## lithium bicarbonate [P-1, #2]
r2SCAN+rVV10 results
mean Bader charge on lithium atoms: 0.91 e
mean Bader charge on hydrogen atoms: 0.67 e
mean Bader charge on carbon atoms: 2.38 e
mean Bader charge on oxygen atoms: -1.32 e